Simulation summary

According to sX-LDA, Mg3N2 (magnesium nitride) (R-3c, #167) has a theoretical band gap Eg of 1.89 eV. As measured, Mg3N2 (anti-bixbyite, Ia-3) has a band gap of 2.8 eV.
According to HSEsol, Zr4NbPd3 (P4/mmm, #123) has an average DOS within approximately ±0.2 eV of the Fermi level of 0.814 states/eV per atom.
According to r²SCAN+SOC, the (110) surface of MgLaZnIn (F-43m) (7.7 Å film) (remark: doubtful: it includes the strain energy of another functional's geometry) has a specific surface energy of 0.81 J m⁻².
According to sX-LDA, a RbScGeBr6(11-20) slab (P312, #149) (film thickness 7.0 Å) has an E_vac − E_VBM of 7.22 eV.
At the HSE level, monoclinic aluminium niobate shows a formation enthalpy of -3.01 eV per atom.
At the GGA-PBEsol level, a C49 zirconium disilicide(100) slab (film thickness 5.5 Å) shows a nearest-neighbor distance averaged over all atoms of 2.521 angstrom, a separation of the film's two opposite outermost atomic planes of 3.817 angstrom and a shortest nearest-neighbor distance of 2.328 angstrom.
At the LAK level, CsCaAt3 (Cmcm, #63) (remark: doubtful: it includes the strain energy of another functional's geometry) shows a formation enthalpy of -1.78 eV per atom.
At the GGA-PBEsol level, La4TeSe2S5 (P1) shows a theoretical band gap Eg of 0.24 eV.
At the r²SCAN level, a Mn_Ti center (site 1 of 3) in Ti10Ga6N (P-31m, #162) (1-in-20 replacement) shows an average DOS within approximately ±0.4 eV of the Fermi level of 0.804 states/eV per atom.
At the r²SCAN+D3(BJ) level, a sheet of Sn2PtS4Se2 (Cm, #8) (2-layer) (remark: doubtful) shows an electron affinity χ of 5.07 eV.
According to r²SCAN, a Fe2Al(101) slab (I4/mmm, #139) (film thickness 13.6 Å) has an average DOS within approximately ±0.2 eV of the Fermi level of 0.538 states/eV per atom, a near-EF spin polarization of -33.05 % and a highest spin magnetic moment among all atomic sites of 2.946 μB.
According to LDA, the (001) surface of NaH (sodium hydride) (Fm-3m, #225) (film thickness 7.2 Å) has an E_vac − E_VBM of 4.26 eV.
According to r²SCAN, a Rh3Zn2Al(010) slab (Cmmm, #65) (film thickness 18.9 Å) has a specific surface energy of 2.15 J m⁻².
According to HSE, a Zn_Al center in SrAl2S4 (strontium thioaluminate) (Cccm, #66) (1-in-12 replacement) (remark: doubtful) has a net μ_spin per cell of 0.500 μB and a highest spin magnetic moment among all atomic sites of 0.121 μB.
At the DD-RSH-CAM level, RbBrCl2 (P63/mmc, #194) shows a theoretical max. energy gap near EF of 6.170 eV and a theoretical gap between the highest occupied and lowest unoccupied levels of 6.170 eV.
According to r²SCAN+rVV10, Ba3RuPd4Au4 (P2, #3) has a formation enthalpy of -0.42 eV per atom.
According to r²SCAN, AuSnInSe3 (Cmcm, #63) (remark: doubtful) has an electron effective mass m* of 0.27 m_0.
According to HSE, Cd substituting for Ag in Pt2AuAg3 (P-3m1) (1 in 18) has an average DOS within approximately ±0.4 eV of the Fermi level of 0.317 states/eV per atom.
According to r²SCAN, a (110) film of Zr2TaFe (about 9 Å thick, with Mn for the outermost Fe) has an E_vac − EF of 4.01 eV.
At the rMS-RPBEl level, a H_i (q = 0) center in Ba2Pt3PdZn4 (P-4m2, #115) (supercell size: 30 atoms, reference: pure elements) (remark: doubtful: it includes the strain energy of another functional's geometry) shows a formation enthalpy of 0.40 eV.
According to r²SCAN, a V_As (q = 0) center (4-fold site) in Y2Ni4CuAs3 (P-4m2, #115) (supercell size: 30 atoms, reference: pure elements) has a formation enthalpy of 3.64 eV.
According to r²SCAN, a Hf4CuP(101) slab (P4/mcc, #124) (film thickness 6.0 Å) has a specific surface energy of 1.99 J m⁻².
According to PET-OMat-S (machine-learned potential), a Ca_K center in beta-KP2SbSe6 (1-in-4 replacement) has an energy of substitution of -1.10 eV.
At the LDA level, tetragonal antiperovskite Li2HOCl (remark: without LO-TO splitting) shows a highest Γ-point phonon frequency of 3619 1/cm.
At the PET-OMAD-S (machine-learned potential) level, Pb substituting for Al (site 2 of 5) in MgLa2Al7 (P-4m2) (1 in 28) shows an energy of substitution of 0.76 eV.
At the GGA-PBEsol level, a Ti2V2CN3(11-20) slab (R-3m, #166) (film thickness 5.9 Å) shows a specific surface energy of 2.77 J m⁻².
According to GGA-PBEsol, a LaRhPdGa2(100) slab (P4/nmm, #129) (film thickness 6.5 Å) has a specific surface energy of 1.37 J m⁻².
According to HSE, Y4PtIn3 (P4/mmm, #123) has a theoretical band gap Eg of 0.00 eV.
At the HSE level, Hf6MnZn5 (Immm, #71) (remark: doubtful: it includes the strain energy of another functional's geometry) shows a formation enthalpy of -0.08 eV per atom.
At the MS-B86bl level, a CaLa(110) slab (P4/nmm, #129) (film thickness 7.9 Å) (remark: doubtful: it includes the strain energy of another functional's geometry) shows a specific surface energy of 0.58 J m⁻².
According to SCAN+rVV10, a neutral Y-on-Sc antisite (site 2 of 2) in YScN2 (P2/m) (24-atom cell, from the pure elements) (remark: doubtful: it includes the strain energy of another functional's geometry) has a formation enthalpy of 0.54 eV.
According to r²SCAN+D3(BJ)-ATM, a neutral Ga vacancy in PdCuGaO4 (Imma) (28-atom cell, from the pure elements) has a formation enthalpy of 6.00 eV.